Calculated properties

Compound  Symmetry  Functional  Remark  Formation energy referenced to the P-4m2 phases of Cd2SSe and Zn2SSe [meV atom⁻¹]
CdS2Se2Zn3  #42  PBE+D3(BJ)  doubtful: it includes the strain energy of another functional's geometry  7.552
ZnCdSSe  I212121  PBE+D3(BJ)  doubtful: it includes the strain energy of another functional's geometry  3.353